{"formula": "alpha-V2O5", "sg": "Pmmn", "case": "Cl on O's site, site 4e at 0.25 0.1 0.49", "xc": "r2SCAN+rVV10 with HSE06 band edges", "remark": "further charges may be stable", "zero phonon line (hole capture at charge 0) [eV]": 2.72, "relaxation energy (hole capture at charge 0) [eV]": 0.50, "mean phonon energy (hole capture at charge 0) [meV]": 89, "lower bound on the Huang Rhys factor (hole capture at charge 0)": 5.6, "classical barrier to nonradiative capture (hole capture at charge 0) [eV]": 2.50, "emission peak if radiative (hole capture at charge 0) [eV]": 2.22}